Computed values

Formula	Space group	System	Functional	Remark	Result
hexagonal intermetallic Ni$_{2}$AgSn	#194	-	HSEsol	-	density of electronic states g(E) within roughly 0.2 eV on either side of the Fermi level 0.431 states/eV per atom
orthorhombic vanadium palladium silicide V$_{2}$PdSi$_{2}$	#71	on the lattice of Ti2PdSi2	r2SCAN meta-GGA	without LO-TO splitting	highest phonon wavenumber at q = 0 (without LO–TO splitting) 476 cm-1
rhombohedral CdS$_{3}$Te$_{2}$Zn$_{4}$	#160	at 4 GPa	HSE12s	-	computed direct gap E$_{g}$,dir 1.401 eV
trigonal cesium mercury indium fluoride CsHgInF$_{6}$	#149	-	HSE12	-	computed direct gap E$_{g}$,dir 5.635 eV